Computed values

MgRh4Zn2Ge (P4/mmm) by DFT-r2SCAN => nearest neighbours (Rh–Ge) 2.57 Å, nearest neighbours (Rh–Zn) 2.57 Å, nearest neighbours (Mg–Rh) 2.65 Å
CaLa$_{2}$SbN (P4/mmm, no. 123) by r2SCAN+rVV10 => states at the Fermi level per eV per atom of its element (Ca 3d) 0.54, states at the Fermi level per eV per atom of its element (La 5d) 0.97, states at the Fermi level per eV per atom of its element (La 4f) 0.13, states at the Fermi level per eV per atom of its element (Sb 5s) 0.013, states at the Fermi level per eV per atom of its element (Sb 5p) 0.096, states at the Fermi level per eV per atom of its element (N 2p) 0.049
Mg$_{2}$Ir$_{2}$Zn (Immm, no. 71) by DFT-r2SCAN => shear modulus 43.6 GPa, Young's modulus 117 GPa, Poisson ratio 0.34, density 9.80 g/cm³, hydrostatic bulk modulus 114 GPa, universal anisotropy index 0.87
Ti3SiC (Cmcm) by DFT-r2SCAN => volume 13.5 Å³/atom
CsSr2NpO5 (Immm) by r2SCAN+U => nearest neighbours (Np–O) 2.12 Å, nearest neighbours (Sr–O) 2.44 Å, nearest neighbours (Cs–O) 3.23 Å
Sc$_{3}$Pd$_{4}$In$_{4}$ (Immm, no. 71) by DFT-r2SCAN => electrons per atom (filled shells, Sc 3d) 1.7, band centre from the Fermi level (filled shells, Sc 3d) -2.09 eV, electrons per atom (filled shells, Pd 4d) 9.3, band centre from the Fermi level (filled shells, Pd 4d) -3.48 eV, electrons per atom (filled shells, In 5s) 1.2, band centre from the Fermi level (filled shells, In 5s) -5.85 eV
TmSc$_{2}$In$_{3}$Te$_{6}$ (C2/m, no. 12) by DFT-HSE06 (remark: 4f levels left out) => theoretical band gap 0.00 eV
Ba$_{2}$Au$_{7}$Zn (P-4m2, no. 115) by DFT-r2SCAN => states at Fermi level with spin-orbit coupling 0.32 per eV per atom
Fr$_{4}$CaMg$_{3}$F$_{12}$ (R-3m, no. 166) by DFT-r2SCAN => mean electron mass 0.40 m_e
C$_{5}$H$_{9}$N$_{3}$ (P2$_{1}$/c, no. 14) by r2SCAN+rVV10 => energy of formation -0.09 eV/atom
LaAgCdF$_{6}$ (P4$_{2}$nm, no. 102) by DFT-HSE06 => theoretical least direct gap 4.31 eV, theoretical band gap with spin-orbit coupling 4.17 eV
Y$_{3}$BiS$_{6}$ (P2$_{1}$/m, no. 11) by DFT-r2SCAN => electron mass (along b) 0.48 m_e, electron mass (along c) 2.2 m_e
ZnAuO$_{2}$ (R-3m, no. 166) by DFT-r2SCAN => interband ε2 (0.5 eV) 5.7, interband ε2 (0.75 eV) 3.0, interband ε2 (1 eV) 4.1, interband ε2 (1.25 eV) 6.3, interband ε2 (1.5 eV) 3.1, interband ε2 (2 eV) 1.2
C24H12B2N4S4 (P-1) by r2SCAN+rVV10 => electrons per atom (filled shells, C 2p) 2.7, band centre from the valence band top (filled shells, C 2p) -5.10 eV, electrons per atom (filled shells, H 1s) 0.7, band centre from the valence band top (filled shells, H 1s) -5.87 eV, electrons per atom (filled shells, B 2p) 2.0, band centre from the valence band top (filled shells, B 2p) -3.28 eV
fluorite-type PtSn$_{2}$ by DFT-r2SCAN => unscreened plasma energy of free electrons 5.90 eV, lowest plasmon 14.02 eV, sunlight absorbed by an opaque piece 38 %, daylight through a 10 nm film 16 %, mean interband ε2 from 800 to 2500 nm 24
Ca$_{2}$NiPt$_{3}$Ga$_{4}$ (P-4m2, no. 115) by DFT-r2SCAN => states at the Fermi level per eV per atom of its element (Ca 3d) 0.37, states at the Fermi level per eV per atom of its element (Ni 3d) 0.47, states at the Fermi level per eV per atom of its element (Pt 5d) 0.25, states at the Fermi level per eV per atom of its element (Ga 4s) 0.063, states at the Fermi level per eV per atom of its element (Ga 4p) 0.46
Mg$_{4}$IrCu$_{2}$ (R-3m, no. 166) by DFT-r2SCAN => absorption of a small sphere in water (400 to 700 nm) 20 μm²/μm³, absorption of a small sphere in water (700 to 1350 nm) 6.1 μm²/μm³
HfIn (P2/m, no. 10) by DFT-r2SCAN => reflectance (450 nm) 51 %, reflectance (550 nm) 50 %, reflectance (633 nm) 52 %, reflectance (650 nm) 52 %
Nb$_{2}$MoO$_{6}$ (C2/m, no. 12) by r2SCAN+U => electron density of states mass 3.1 m_e, effective density of conduction states at 300 K 1.3e+20 per cm³, distance to the next conduction band of its spin 0.01 eV, distance to the conduction bottom of the other spin 0.14 eV, hole mass 4.2 m_e, hole density of states mass 4.8 m_e
K$_{2}$UB$_{2}$O$_{7}$ (C2/c, no. 15) by DFT-r2SCAN => nearest neighbours (B–O) 1.35 Å, nearest neighbours (U–O) 1.84 Å, nearest neighbours (K–O) 2.72 Å
C$_{28}$H$_{30}$MnN$_{4}$O$_{8}$ (P-1, no. 2) by r2SCAN+rVV10 => field gradient Vzz (Mn) -2.35 ×10²¹ V/m², field gradient's asymmetry (Mn) 0.36, quadrupole coupling size (Mn) 18.7 MHz, highest NQR line (Mn) 5.48 MHz
CsLi(NH$_{2}$)$_{2}$ (P6$_{2}$22, no. 180) by r2SCAN shifted to the HSE06 gap => refractive index at 589 nm (across c) 1.70, refractive index at 589 nm (along c) 1.73
LaCuGa$_{3}$ (I4mm, no. 107) by DFT-r2SCAN => mean Bader basin volume (La) 22.3 Å³, mean Bader basin volume (Cu) 16.6 Å³, mean Bader basin volume (Ga) 18.8 Å³
Ti$_{3}$Te$_{5}$ (P-1, no. 2) by r2SCAN+rVV10 => states at the Fermi level 0.48 per eV per atom